Calculated properties

compound & system & method & remark & result \\
\hline
bare TiN(100) surface & bis(N,N'-diisopropylacetamidinato)manganese adsorbed on a full inhibitor layer of aniline (bound by aniline → C6H6N* + ½ H2; 4.5 per nm²), less one molecule per cell,, A = 1.78 nm², P = 10 Pa & transition-state theory on optB88-vdW//r²SCAN+rVV10 & not checked against measurements; with estimated vibrations & log10 of the equilibrium fractional coverage by the intact molecule at 250 °C, ignoring reactions -6.3 \\
clean W(110) surface & tetrakis(dimethylamido)hafnium adsorbed on a full inhibitor layer of benzenethiol (bound by PhSH → C6H5S* + ½ H2; 2.0 per nm²), less one molecule per cell,, supercell area of 1.48 nm² & transition-state theory on optB88-vdW//r²SCAN+rVV10 & not checked against measurements; with estimated vibrations & activation energy for molecular desorption from the Arrhenius equation at 250 °C 2.03 eV; log10 k$_{des}$ (k$_{des}$ in s⁻¹) for desorption of the intact molecule at 150 °C -0.5; log10 k$_{des}$ (k$_{des}$ in s⁻¹) for desorption of the intact molecule at 250 °C 4.1; log10 k$_{des}$ (k$_{des}$ in s⁻¹) for desorption of the intact molecule at 350 °C 7.2 \\
bare Cu(111) & reaction HfCl4 → HfCl3* + Cl* at a full inhibitor layer of phenylphosphonic acid (bound by PhPO3H2 → PC6H6O3* + ½ H2; 4.7 per nm²), 1.48 nm² cell, gas at 10 Pa & transition-state theory on optB88-vdW//r²SCAN+rVV10 & not checked against measurements; from a constrained structure, not a true saddle; the inhibitors move aside, over an unknown barrier; the top may be a constrained point on the way into the layer; with estimated vibrations & log10(k/s⁻¹) from the adsorbed state at 250 °C -21.3 \\
clean Mo(110) surface & reaction C11H19O2* + H2 → Hthd + H* at a full inhibitor layer of 2,2,6,6-tetramethyl-3,5-heptanedione (enol) (bound by Hthd → C11H19O2* + ½ H2; 1.3 per nm²), supercell area of 1.54 nm² & rev-vdW-DF2//r²SCAN+rVV10 & r2SCAN+rVV10 missed its lab check on layers' densities and losses; a bond of the adsorbed molecule is much longer than in the gas; a higher saddle may lie on the way & activation energy from the adsorbed state 1.08 eV \\
aminated monoclinic HfO$_{2}$(001) with 3.8 × 10¹⁴ cm⁻² bridging NH$_{2}$ and 3.8 × 10¹⁴ cm⁻² bridging OH & reaction O-H* + HfCl4 → O-HfCl3* + HCl, A = 1.06 nm², P = 10 Pa & transition-state theory on r²SCAN+rVV10 & this method missed its lab check on sticking probabilities; the slab has a lower form & log10 of the site-normalized net reaction rate in s⁻¹ at 150 °C, with competing channels neglected 0.2; log10 of the site-normalized net reaction rate in s⁻¹ at 250 °C, with competing channels neglected 2.6; log10 of the site-normalized net reaction rate in s⁻¹ at 350 °C, with competing channels neglected 3.8; log10 of the site-normalized net reaction rate in s⁻¹ at 450 °C, with competing channels neglected 4.0 \\
Ru(0001)-(2×2)-O (0.25 ML, hcp sites) & reaction Hf(NMe2)4 → C8H23HfN4* + H* (by C-H scission, on the surface's metal atoms; Hf(NMe2)4 = tetrakis(dimethylamido)hafnium) at a full inhibitor layer of (dimethylamino)trimethylsilane (bound by SiMe3(NMe2) → SiC3H9* + C2H6N*; 1.1 per nm²), A = 1.76 nm², P = 10 Pa & transition-state theory on optB88-vdW//r²SCAN+rVV10 & not checked against measurements; the inhibitors move aside, over an unknown barrier; with estimated vibrations & log10(k/s⁻¹) from the adsorbed state at 250 °C 0.1 \\
(2×1)-reconstructed Si(100) with each dimer capped by one NH$_{2}$ and one H (NH$_{2}$ groups all on the same side of the row) & reaction N-H* + MoO2Cl2 → N-MoO2Cl* + HCl at a full inhibitor layer of butanethiol (bound by BuSH + NH2* → C4H9S* + NH3; 3.4 per nm²), less one molecule per cell,, supercell area of 1.18 nm² & r²SCAN+rVV10 & an unconfirmed saddle & TS bond length of the reacting Mo–N pair 1.95 angstrom; TS bond length of the reacting N–H pair 2.88 angstrom; TS bond length of the reacting Mo–Cl pair 4.51 angstrom; TS bond length of the reacting H–Cl pair 1.29 angstrom \\
amorphous Si3N4 with 4.3 NH2 and 4.3 NH per nm² & reaction [C4H10O3Si]H* + MoCl5 → [C4H10O3Si]MoCl4* + HCl at a full inhibitor layer of butyltrihydroxysilane (bound by Si(nBu)(OH)3 + NH2* → SiC4H11O3* + NH3; 3.4 per nm²), 1.16 nm² cell & rev-vdW-DF2//r²SCAN+rVV10 & not checked against measurements; from a constrained structure, not a true saddle; its edge-sharing tetrahedra may be unusually reactive; its electronic state is in doubt; one patch of a glass that a learned potential made; the slab has a lower form & activation energy from the adsorbed state 1.01 eV \\
native cobalt oxide, modelled as wurtzite CoO(0001) with 5.7 bridging OH/nm² & H2O adsorbed on a full inhibitor layer of butylphosphonic acid (bound by BuPO3H2 → PC4H10O3* + H*; 2.8 per nm²), supercell area of 1.40 nm² & r²SCAN+rVV10 & includes a rearrangement of the surface & shortest adsorbate–surface O–Co distance (O of the adsorbate, Co of the surface) 2.14 angstrom; shortest adsorbate–surface H–O distance (H of the adsorbate, O of the surface) 1.82 angstrom; shortest adsorbate–surface O–H distance (O of the adsorbate, H of the surface) 2.12 angstrom; net Bader charge on the adsorbed molecule 0.02 e \\
α-cristobalite SiO$_{2}$(101) surface with a single-silanol density of 4.9 nm⁻² & reaction Ru(tmm)(CO)3 → Ru(tmm)(CO)2* + CO (Ru(tmm)(CO)3 = tricarbonyl(trimethylenemethane)ruthenium) at a full inhibitor layer of (dimethylamino)trimethylsilane (bound by SiMe3(NMe2) + H* → SiC3H9* + C2H7N; 2.5 per nm²), less one molecule per cell,, A = 1.63 nm², P = 10 Pa & transition-state theory on ωB97M-V//r²SCAN+rVV10 & not checked against measurements; with estimated vibrations & log10 of the site-normalized net reaction rate in s⁻¹ at 150 °C, with competing channels neglected -12.4; log10 of the site-normalized net reaction rate in s⁻¹ at 250 °C, with competing channels neglected -10.0; log10 of the site-normalized net reaction rate in s⁻¹ at 350 °C, with competing channels neglected -8.4 \\
hydroxylated hexagonal La2O3(0001), with 10.0 OH per nm² & reaction O-H* + HfCp(NMe2)3 → O-Hf(C5H5)(NMe2)2* + HNMe2 (HfCp(NMe2)3 = (cyclopentadienyl)tris(dimethylamido)hafnium), 1.20 nm² cell, gas at 10 Pa & transition-state theory on HSE06-D3(BJ)//r²SCAN+rVV10 & r2SCAN+rVV10 missed its lab check on sticking probabilities; includes a rearrangement of the surface; the slab has a lower form; the surface has many forms, and lower ones may exist & Arrhenius E$_{a}$ of the reaction from the adsorbed state at 250 °C 0.24 eV; log10(k/s⁻¹) from the adsorbed state at 250 °C 11.2 \\
O-Ru(cymene)(chd·H)*-decorated amorphous TiO$_{2}$ (4.1 OH per nm²), made by O-H* + Ru(cymene)(chd) → O-Ru(cymene)(chd·H)* & reaction Ru(cymene)(chd·H)* + H2 → Ru(chd·H)(H2)* + cymene (with the co-reactant's H-H bond parted), A = 1.46 nm², P = 10 Pa & transition-state theory on optB88-vdW//r²SCAN+rVV10 & not checked against measurements; a lower path may exist; an approximate top, which may be no true saddle; one patch of a glass that a learned potential made; with estimated vibrations & log10 of the site-normalized net reaction rate in s⁻¹ at 150 °C, with competing channels neglected -15.1; log10 of the site-normalized net reaction rate in s⁻¹ at 250 °C, with competing channels neglected -11.6; log10 of the site-normalized net reaction rate in s⁻¹ at 350 °C, with competing channels neglected -9.2; log10 of the site-normalized net reaction rate in s⁻¹ at 450 °C, with competing channels neglected -7.4 \\
bare Ru(0001) versus hydroxylated hexagonal La2O3(0001), with 10.0 OH per nm² & initial uptake of bis(ethylcyclopentadienyl)ruthenium with no inhibitor, P$_{prec}$ = 10 Pa & transition-state theory on optB88-vdW//r²SCAN+rVV10 (no better than guessing on published processes) & r2SCAN+rVV10 missed its lab check on sticking probabilities; first steps on ideal surfaces, not a film's selectivity; the slab has a lower form; this approach missed its lab check on selectivity; uptake on Ru(0001) may be too high & orders of magnitude by which uptake on Ru(0001) is faster than on La$_{2}$O$_{3}$ at 150 °C 18.2; orders of magnitude by which uptake on Ru(0001) is faster than on La$_{2}$O$_{3}$ at 250 °C 15.7; orders of magnitude by which uptake on Ru(0001) is faster than on La$_{2}$O$_{3}$ at 350 °C 14.1 \\
monoclinic ZrO$_{2}$(-111) terminated by 4.5 bridging OH per nm² and carrying the product of the step O-H* + MoOF$_{4}$ → O-MoOF$_{3}$* + HF & reaction MoOF3* + H2 → MoHF3(OH)*, supercell area of 1.33 nm² & r²SCAN+rVV10 & not checked against measurements & apparent barrier (transition state vs. separated reactants) 1.28 eV; reaction energy to the adsorbed products, relative to the separated reactants 0.11 eV \\
amorphous Al$_{2}$O$_{3}$ slab terminated by 7.2 F per nm² & tetrakis(dimethylamido)hafnium adsorbed on a full inhibitor layer of aniline (bound by aniline → aniline*; 0.9 per nm²), supercell area of 1.11 nm² & transition-state theory on HSE06-D3(BJ)//r²SCAN+rVV10 & not checked against measurements; one patch of a glass that a learned potential made; the slab has a lower form; with estimated vibrations & activation energy for molecular desorption from the Arrhenius equation at 250 °C 1.51 eV; log10 k$_{des}$ (k$_{des}$ in s⁻¹) for desorption of the intact molecule at 150 °C 3.8; log10 k$_{des}$ (k$_{des}$ in s⁻¹) for desorption of the intact molecule at 250 °C 7.2; log10 k$_{des}$ (k$_{des}$ in s⁻¹) for desorption of the intact molecule at 350 °C 9.5 \\